- Sr3Ca3Ti2Ge4O18 [P1], (010) surface: DFT (r2SCAN) E$_{surf}$ 1.24 J m⁻²